LAK with a full core hole on r2SCAN geometries gives an O atom (neighbours Zn at 1.96 Å (which has 4 O), Zn at 1.98 Å (4 O), In at 2.06 Å (5 O)) in amorphous InGaZnO4 with a low mass density of 5.53 g cm⁻³ (defect-free, melt-quenched sample 5, broadened by 1 eV, energy scale aligned to the experimental peak of ZnO) (remark: such values missed their lab check; a learned potential made the glass) a rising-edge energy at 0.25 Mb in the O K-edge absorption spectrum of 530.56 eV, an O K-edge XAS centroid (528–548 eV) of 538.26 eV, an O K-edge XAS peak position (1st of 2 peaks) of 534.4 eV and an energy of the 2nd of 2 peaks in the O K-edge XANES of 540.8 eV.

r2SCAN with half a core hole predicts that an O atom (neighbours Ga at 1.81 Å (which has 4 O), Ga at 1.85 Å (4 O), Zn at 1.93 Å (4 O)) in amorphous gallium-zinc oxide (2:1 Ga:Zn) (defect-free, melt-quenched sample 1, broadened by 1 eV, energy scale aligned to the experimental peak of ZnO) (remark: such values missed their lab check; a learned potential made the glass) has a rising-edge energy at 0.25 Mb in the O K-edge absorption spectrum of 533.29 eV, an O K-edge XAS centroid (528–548 eV) of 539.51 eV, an O K-edge XAS peak position (1st of 2 peaks) of 537.9 eV and an energy of the 2nd of 2 peaks in the O K-edge XANES of 545.7 eV.

r2SCAN with a full core hole gives an O atom (neighbours Ga at 1.89 Å (which has 4 O), Ga at 1.91 Å (4 O), Ga at 2.01 Å (5 O); 1.68 Å from the defect) at an O vacancy (charge +2; the missing O was bonded to 3 Ga; nearest metals Ga at 1.6 Å, Ga at 2.0 Å, Ga at 2.1 Å, Ga at 3.6 Å and Ga at 3.6 Å) in non-crystalline Ga2O3 (broadening of 1 eV, energy axis shifted so the ZnO peak matches experiment) (remark: such values missed their lab check; a learned potential made the glass; includes a lasting rearrangement of the glass) a rising-edge energy at 0.25 Mb in the O K-edge absorption spectrum of 532.52 eV, an O K-edge XAS centroid (528–548 eV) of 538.40 eV, an O K-edge XAS peak position (1st of 2 peaks) of 534.1 eV and an energy of the 2nd of 2 peaks in the O K-edge XANES of 540.9 eV.